First-principles data

r2SCAN predicts that Zn₅NbHf₆ (space group Immm) has a plasma frequency of 2.61 eV, an rms Fermi velocity ⟨v_F²⟩^(1/2) of 2.49 ×10⁵ m/s, a ρ_0λ product of 18.9 ×10⁻¹⁶ Ω m², a ħω_p,min of 2.37 eV, a maximum plasma frequency of 2.78 eV and a resistivity × MFP along the best axis of 17.3 ×10⁻¹⁶ Ω m².
r2SCAN gives V14FeRu (space group P4/mmm) a plasma frequency of 5.75 eV, an rms Fermi velocity ⟨v_F²⟩^(1/2) of 3.64 ×10⁵ m/s, a ρ_0λ product of 5.87 ×10⁻¹⁶ Ω m², a ħω_p,min of 5.73 eV, a maximum plasma frequency of 5.78 eV and a resistivity × MFP along the best axis of 5.74 ×10⁻¹⁶ Ω m².
r2SCAN predicts that La3Ag2Al9 (space group Immm) has a plasma frequency of 2.96 eV, an rms Fermi velocity ⟨v_F²⟩^(1/2) of 4.06 ×10⁵ m/s, a ρ_0λ product of 24.9 ×10⁻¹⁶ Ω m², a ħω_p,min of 2.61 eV, a maximum plasma frequency of 3.14 eV and a resistivity × MFP along the best axis of 22.3 ×10⁻¹⁶ Ω m².
r2SCAN+rVV10 predicts that La₅S₇ (space group C2/m) has a plasma frequency of 1.85 eV, an rms Fermi velocity ⟨v_F²⟩^(1/2) of 4.87 ×10⁵ m/s, a ρ_0λ product of 71.3 ×10⁻¹⁶ Ω m², a ħω_p,min of 0.88 eV, a maximum plasma frequency of 2.76 eV and a resistivity × MFP along the best axis of 33.6 ×10⁻¹⁶ Ω m².
r2SCAN predicts that Ti₄O (space group Pmmm) has a plasma frequency of 2.96 eV, an rms Fermi velocity ⟨v_F²⟩^(1/2) of 2.66 ×10⁵ m/s, a ρ_0λ product of 16.2 ×10⁻¹⁶ Ω m², a ħω_p,min of 1.99 eV, a maximum plasma frequency of 3.76 eV and a resistivity × MFP along the best axis of 10.8 ×10⁻¹⁶ Ω m².
r2SCAN predicts that Sn₄AuRh (space group Pbam) has a plasma frequency of 3.80 eV, an rms Fermi velocity ⟨v_F²⟩^(1/2) of 6.08 ×10⁵ m/s, a ρ_0λ product of 22.2 ×10⁻¹⁶ Ω m², a ħω_p,min of 3.74 eV, a maximum plasma frequency of 3.89 eV and a resistivity × MFP along the best axis of 20.7 ×10⁻¹⁶ Ω m².
r2SCAN predicts that Pt₂Pd₆V₃ (space group P1̄) has a plasma frequency of 2.13 eV, an rms Fermi velocity ⟨v_F²⟩^(1/2) of 1.69 ×10⁵ m/s, a ρ_0λ product of 20.2 ×10⁻¹⁶ Ω m², a ħω_p,min of 1.91 eV, a maximum plasma frequency of 2.43 eV and a resistivity × MFP along the best axis of 16.5 ×10⁻¹⁶ Ω m².
r2SCAN+rVV10 gives SnLa₄P₂ (space group I4̄2d) a plasma frequency of 1.76 eV, an rms Fermi velocity ⟨v_F²⟩^(1/2) of 2.03 ×10⁵ m/s, a ρ_0λ product of 34.7 ×10⁻¹⁶ Ω m², a ħω_p,min of 1.58 eV, a maximum plasma frequency of 2.08 eV and a resistivity × MFP along the best axis of 27.5 ×10⁻¹⁶ Ω m².
r2SCAN predicts that phi-In₂Ag has a plasma frequency of 8.11 eV, an rms Fermi velocity ⟨v_F²⟩^(1/2) of 12.4 ×10⁵ m/s, a ρ_0λ product of 9.86 ×10⁻¹⁶ Ω m², a ħω_p,min of 7.91 eV, a maximum plasma frequency of 8.22 eV and a resistivity × MFP along the best axis of 9.73 ×10⁻¹⁶ Ω m².
r2SCAN predicts that Mg₅Ca₂As₃N₂ (space group I4/mmm) has a plasma frequency of 2.18 eV, an rms Fermi velocity ⟨v_F²⟩^(1/2) of 3.15 ×10⁵ m/s, a ρ_0λ product of 34.0 ×10⁻¹⁶ Ω m², a ħω_p,min of 1.56 eV, a maximum plasma frequency of 2.43 eV and a resistivity × MFP along the best axis of 27.5 ×10⁻¹⁶ Ω m².
r2SCAN gives Li2Mg3Ir2Al (space group P-4m2) a plasma frequency of 5.66 eV, an rms Fermi velocity ⟨v_F²⟩^(1/2) of 8.03 ×10⁵ m/s, a ρ_0λ product of 12.7 ×10⁻¹⁶ Ω m², a ħω_p,min of 5.20 eV, a maximum plasma frequency of 5.87 eV and a resistivity × MFP along the best axis of 11.8 ×10⁻¹⁶ Ω m².
r2SCAN predicts that Mo2NiP3 (space group C2/m) has a plasma frequency of 2.50 eV, an rms Fermi velocity ⟨v_F²⟩^(1/2) of 2.73 ×10⁵ m/s, a ρ_0λ product of 23.1 ×10⁻¹⁶ Ω m², a ħω_p,min of 2.24 eV, a maximum plasma frequency of 2.76 eV and a resistivity × MFP along the best axis of 19.3 ×10⁻¹⁶ Ω m².
r2SCAN gives HfZn5 (space group P-62m) a plasma frequency of 3.79 eV, an rms Fermi velocity ⟨v_F²⟩^(1/2) of 5.03 ×10⁵ m/s, a ρ_0λ product of 20.0 ×10⁻¹⁶ Ω m², a ħω_p,min of 3.44 eV, a maximum plasma frequency of 3.95 eV and a resistivity × MFP along the best axis of 18.0 ×10⁻¹⁶ Ω m².
r2SCAN gives Ca4Al3Sn (space group Pmm2) a plasma frequency of 2.93 eV, an rms Fermi velocity ⟨v_F²⟩^(1/2) of 4.35 ×10⁵ m/s, a ρ_0λ product of 26.9 ×10⁻¹⁶ Ω m², a ħω_p,min of 1.78 eV, a maximum plasma frequency of 3.77 eV and a resistivity × MFP along the best axis of 18.6 ×10⁻¹⁶ Ω m².
r2SCAN gives In₂Mg₁₅La₂ (space group R3̄m) a plasma frequency of 2.89 eV, an rms Fermi velocity ⟨v_F²⟩^(1/2) of 5.09 ×10⁵ m/s and a ρ_0λ product of 31.9 ×10⁻¹⁶ Ω m².
r2SCAN predicts that Ru₂LaP (space group Cmcm) has a plasma frequency of 2.10 eV, an rms Fermi velocity ⟨v_F²⟩^(1/2) of 2.62 ×10⁵ m/s, a ρ_0λ product of 31.2 ×10⁻¹⁶ Ω m², a ħω_p,min of 1.52 eV, a maximum plasma frequency of 2.65 eV and a resistivity × MFP along the best axis of 20.7 ×10⁻¹⁶ Ω m².
r2SCAN gives B2 ZnSc a plasma frequency of 4.78 eV, an rms Fermi velocity ⟨v_F²⟩^(1/2) of 4.69 ×10⁵ m/s and a ρ_0λ product of 10.7 ×10⁻¹⁶ Ω m².
r2SCAN predicts that AlNb₂Ti₆ (space group C2/m) has a plasma frequency of 2.50 eV, an rms Fermi velocity ⟨v_F²⟩^(1/2) of 2.11 ×10⁵ m/s, a ρ_0λ product of 18.4 ×10⁻¹⁶ Ω m², a ħω_p,min of 2.24 eV, a maximum plasma frequency of 2.82 eV and a resistivity × MFP along the best axis of 15.6 ×10⁻¹⁶ Ω m².
r2SCAN gives HfScSe₃ (space group C2/m) a plasma frequency of 3.34 eV, an rms Fermi velocity ⟨v_F²⟩^(1/2) of 5.29 ×10⁵ m/s, a ρ_0λ product of 23.9 ×10⁻¹⁶ Ω m², a ħω_p,min of 2.49 eV, a maximum plasma frequency of 4.01 eV and a resistivity × MFP along the best axis of 16.1 ×10⁻¹⁶ Ω m².
r2SCAN gives Al₃Ga₃Ag (space group P1̄) a plasma frequency of 7.84 eV, an rms Fermi velocity ⟨v_F²⟩^(1/2) of 10.7 ×10⁵ m/s, a ρ_0λ product of 9.13 ×10⁻¹⁶ Ω m², a ħω_p,min of 7.47 eV, a maximum plasma frequency of 8.13 eV and a resistivity × MFP along the best axis of 8.59 ×10⁻¹⁶ Ω m².
r2SCAN predicts that Mn3CoAs4 (space group P2/m) has a plasma frequency of 4.51 eV, an rms Fermi velocity ⟨v_F²⟩^(1/2) of 6.19 ×10⁵ m/s, a ρ_0λ product of 17.3 ×10⁻¹⁶ Ω m², a ħω_p,min of 4.26 eV, a maximum plasma frequency of 4.66 eV and a resistivity × MFP along the best axis of 16.3 ×10⁻¹⁶ Ω m².
r2SCAN predicts that MoV₂Ge (space group P4₂/mmc) has a plasma frequency of 2.34 eV, an rms Fermi velocity ⟨v_F²⟩^(1/2) of 2.74 ×10⁵ m/s, a ρ_0λ product of 27.6 ×10⁻¹⁶ Ω m², a ħω_p,min of 2.24 eV, a maximum plasma frequency of 2.53 eV and a resistivity × MFP along the best axis of 24.8 ×10⁻¹⁶ Ω m².
r2SCAN gives SnPaN (space group P4/nmm) a plasma frequency of 3.10 eV, an rms Fermi velocity ⟨v_F²⟩^(1/2) of 3.15 ×10⁵ m/s, a ρ_0λ product of 20.6 ×10⁻¹⁶ Ω m², a ħω_p,min of 0.72 eV, a maximum plasma frequency of 3.76 eV and a resistivity × MFP along the best axis of 14.4 ×10⁻¹⁶ Ω m².
r2SCAN predicts that Zn₄PdSr₂Ge₃ (space group P4̄m2) has a plasma frequency of 3.69 eV, an rms Fermi velocity ⟨v_F²⟩^(1/2) of 5.60 ×10⁵ m/s, a ρ_0λ product of 24.0 ×10⁻¹⁶ Ω m², a ħω_p,min of 2.70 eV, a maximum plasma frequency of 4.10 eV and a resistivity × MFP along the best axis of 20.2 ×10⁻¹⁶ Ω m².
r2SCAN+rVV10 predicts that Y3ZrSb5 (space group P63/mcm) has a plasma frequency of 3.24 eV, an rms Fermi velocity ⟨v_F²⟩^(1/2) of 5.06 ×10⁵ m/s, a ρ_0λ product of 28.6 ×10⁻¹⁶ Ω m², a ħω_p,min of 1.99 eV, a maximum plasma frequency of 4.85 eV and a resistivity × MFP along the best axis of 15.9 ×10⁻¹⁶ Ω m².
r2SCAN predicts that Rh₄La₂Ge₃P (space group P4̄m2) has a plasma frequency of 3.75 eV, an rms Fermi velocity ⟨v_F²⟩^(1/2) of 4.64 ×10⁵ m/s, a ρ_0λ product of 17.2 ×10⁻¹⁶ Ω m², a ħω_p,min of 2.73 eV, a maximum plasma frequency of 4.17 eV and a resistivity × MFP along the best axis of 13.5 ×10⁻¹⁶ Ω m².
r2SCAN predicts that Y12Ni6Sb (space group Im-3) has a plasma frequency of 1.62 eV, an rms Fermi velocity ⟨v_F²⟩^(1/2) of 1.69 ×10⁵ m/s, a ρ_0λ product of 36.2 ×10⁻¹⁶ Ω m² and a transport spin polarization of 18 %.
r2SCAN gives In₂Mg₂LaCa₂ (space group R3̄m) a plasma frequency of 2.41 eV, an rms Fermi velocity ⟨v_F²⟩^(1/2) of 3.84 ×10⁵ m/s, a ρ_0λ product of 36.6 ×10⁻¹⁶ Ω m², a ħω_p,min of 2.06 eV, a maximum plasma frequency of 2.56 eV and a resistivity × MFP along the best axis of 34.0 ×10⁻¹⁶ Ω m².
r2SCAN predicts that Mg₅Ca₇Sr (space group Imm2) has a plasma frequency of 3.01 eV, an rms Fermi velocity ⟨v_F²⟩^(1/2) of 3.77 ×10⁵ m/s, a ρ_0λ product of 22.4 ×10⁻¹⁶ Ω m², a ħω_p,min of 2.64 eV, a maximum plasma frequency of 3.60 eV and a resistivity × MFP along the best axis of 17.3 ×10⁻¹⁶ Ω m².
r2SCAN predicts that Fe2MoAl (space group P4/mmm) has a plasma frequency of 2.48 eV, an rms Fermi velocity ⟨v_F²⟩^(1/2) of 2.17 ×10⁵ m/s, a ρ_0λ product of 18.9 ×10⁻¹⁶ Ω m², a ħω_p,min of 2.27 eV, a maximum plasma frequency of 2.58 eV and a resistivity × MFP along the best axis of 18.5 ×10⁻¹⁶ Ω m².
r2SCAN gives cubic Cu₃As a plasma frequency of 2.17 eV, an rms Fermi velocity ⟨v_F²⟩^(1/2) of 3.47 ×10⁵ m/s and a ρ_0λ product of 40.3 ×10⁻¹⁶ Ω m².
r2SCAN predicts that Ga₉Pd₂Ba₃ (space group Immm) has a plasma frequency of 3.30 eV, an rms Fermi velocity ⟨v_F²⟩^(1/2) of 5.03 ×10⁵ m/s, a ρ_0λ product of 25.1 ×10⁻¹⁶ Ω m², a ħω_p,min of 3.03 eV, a maximum plasma frequency of 3.69 eV and a resistivity × MFP along the best axis of 21.7 ×10⁻¹⁶ Ω m².